DFT results

Fe$_2$IrNi$_5$ [I4/mmm] by SevenNet-0 (machine-learned potential) → volume 11.5 Å³ per atom
18R-ZnS [R3m] by mBJ → hole mass (harmonic mean over directions) 0.585 m_e [observed: ZnS (phase not stated): hole mass = 0.58 m_e]